Computed values

When WMo2Al (space group Ama2) is calculated with DFT (r2SCAN), the longest Al bond length in the first coordination shell is 2.781 Å. When a sheet of WMoSe3Te (-1.5% uniaxial strain along a shortest lattice vector) is calculated with HSE06@PBE (remark: doubtful), the electron affinity (EA) is 3.50 eV. When Ni2PAsS2 (space group P21) (-1% biaxial strain in the (001) plane) is calculated with PET-OMat-S (machine-learned potential), the cell volume per atom is 14.6 Å³ per atom. When ScGaY2N4 (space group P-42m) is calculated with DFT (PBEsol), the bulk modulus B is 132 GPa. When Mg4SSe3 (space group Pm) (under uniaxial strain of -3.6% in the [001] direction) is calculated with HSE06@PBE, the calculated E_g^dir is 3.641 eV. We ran PET-OMat-S (machine-learned potential) on titanium monosilicide (TiSi) (space group Cmmm) and found that its lowest optical-branch frequency at the BZ center (negative for an imaginary mode) is 143.6 cm^-1. We ran DFT (PBE) on HgPtF6 (space group R-3m) and found that its cell volume per atom is 17.8 Å³ per atom. We ran DFT (LDA) on rock-salt aluminium antimonide and found that its D(E) averaged from about 0.2 eV below to about 0.2 eV above E_F is 0.551 states/eV per atom and its Fermi-surface average of v_F is 8.821 10⁵ m/s. When Ag2Cu2PBr (space group P4mm) (same cell size and shape as Ag2Cu2PCl) is calculated with DFT (LDA), the average nearest-neighbor distance ⟨d_NN⟩ is 2.415 Å and the average Br-site bond length (first coordination sphere) is 2.482 Å. We ran PET-OMAD-S (machine-learned potential) on ScInAl2N4 (space group I-4) (-1.2% uniaxial strain along [001]) and found that its energy relative to the unstrained structure is 0.546 meV/atom and its uniaxial stress (tension positive) is -1.148 GPa. We ran DFT (PBEsol) on wüstite (ferrous oxide) (biaxial ε_∥ = +1%, (001) plane) and found that its ρ_calc is 6.160 g/cc, its average nearest-neighbor distance ⟨d_NN⟩ is 2.103 Å, its distance from oxygen to the closest atom in its first coordination shell is 2.103 Å, its longest O bond length in the first coordination shell is 2.146 Å and its strain component in the direction normal to (001) is -0.990 %. When unstrained FeO (wüstite, NaCl type, Fm-3m) is measured, the density is 5.7 g/cm³ (iron-deficient Fe1-xO). When MnRuCo2Sn2 (space group P-3m1) is calculated with DFT (PBE), the cell volume per atom is 14.8 Å³ per atom.